Calculated properties

Compound & Symmetry & System & Theory & Remark & Result \\
\hline
NbV$_2$MoB$_4$ & Amm2, orthorhombic & - & DFT (r2SCAN) & - & density of states within about 0.2 eV of the Fermi level 0.367 states/eV per atom \\
rock-salt indium(II) selenide & - & ε_[001] = +2%, uniaxial & DFT-PBEsol & - & density of states within about 0.2 eV of the Fermi level 0.453 states/eV per atom; mean Fermi velocity 9.045 10⁵ m/s; energy relative to the unstrained cell 1.681 meV/atom; uniaxial stress, positive in tension 0.778 GPa \\
MnPt$_5$ & Cmmm, orthorhombic & - & DFT (LDA) & - & density of states within about 0.2 eV of the Fermi level 1.138 states/eV per atom; spin polarisation near the Fermi level 23.24 %; largest spin moment on one atom 3.572 μB \\
Pd$_2$Ag$_3$ & C2/m, monoclinic & - & DFT (r2SCAN) & - & density of states within about 0.2 eV of the Fermi level 0.275 states/eV per atom \\
Ti$_2$Cu$_3$Ga & R$\bar{3}$m, rhombohedral & keeping the Sc$_2$Cu$_3$Ga lattice & r²SCAN+D3(BJ)-ATM & - & density of states within about 0.2 eV of the Fermi level 0.537 states/eV per atom; spin polarisation near the Fermi level -8.29 %; largest spin moment on one atom 1.283 μB \\
SnSiC & Imm2 & - & DFT (r2SCAN) & - & density of states within about 0.2 eV of the Fermi level 0.187 states/eV per atom \\
Zr$_2$Bi & I4/mmm, tetragonal & - & DFT (LDA) & - & density of states within about 0.2 eV of the Fermi level 0.839 states/eV per atom \\
ZnScZr$_2$ & P4mm, tetragonal & - & LAK & - & density of states within about 0.2 eV of the Fermi level 1.046 states/eV per atom; mean Fermi velocity 2.013 10⁵ m/s \\
NbRh & P2/m, monoclinic & - & optB88-vdW & - & density of states within about 0.2 eV of the Fermi level 1.019 states/eV per atom \\
Mo$_3$CuAl$_4$ & P4/mmm, tetragonal & - & AM05 & - & density of states within about 0.2 eV of the Fermi level 0.633 states/eV per atom \\
ordered Mg$_3$In$_{0.5}$Al$_{0.5}$ & P4/mmm, tetragonal & - & r²SCAN+SOC & doubtful: the k-mesh, or the interpolation on it, may be too coarse & density of states within about 0.2 eV of the Fermi level 0.368 states/eV per atom \\
Y$_3$PdIn$_2$ & P$\bar{3}$m1, trigonal & - & hybrid DFT (HSE06) & - & density of states within about 0.2 eV of the Fermi level 0.498 states/eV per atom \\
Hf3CN2 & I4/mmm & - & LAK & - & density of states within about 0.2 eV of the Fermi level 0.220 states/eV per atom \\
CaScTaPt2 & I-4m2 & - & DFT (r2SCAN) & - & density of states within about 0.2 eV of the Fermi level 0.508 states/eV per atom; Drude plasma energy (mean over directions) 2.848 eV; Drude plasma energy (in the basal plane) 2.785 eV; Drude plasma energy (along c) 2.970 eV; resistivity times mean free path, ρλ (mean over directions) 23.89 10⁻¹⁶ Ω m²; resistivity times mean free path, ρλ (in the basal plane) 26.76 10⁻¹⁶ Ω m² \\
TaSnSSe$_3$ & P3m1, trigonal & shear strain of +1.5% between the [11$\bar{2}$0] and [1$\bar{1}$00] directions & r²SCAN+D3(BJ) & - & density of states within about 0.2 eV of the Fermi level 0.362 states/eV per atom; energy relative to the unstrained cell 0.831 meV/atom; shear stress 0.751 GPa \\
BaAuGe$_2$ & R$\bar{3}$m, rhombohedral & - & hybrid DFT (HSE06) & - & density of states within about 0.2 eV of the Fermi level 0.266 states/eV per atom; mean Fermi velocity 7.785 10⁵ m/s \\